Simulation summary

Crystal; Symmetry; System; Method; min. W-S distance at max. stress (neighbors defined at zero strain) [angstrom]; Maximum W–S bond length at peak stress (bonds as defined in the unstrained crystal) [angstrom]
hexagonal WS₂; P6₃/mmc; 2H, uniaxial tensile stress along [10-10]; r²SCAN+rVV10; 2.39; 2.74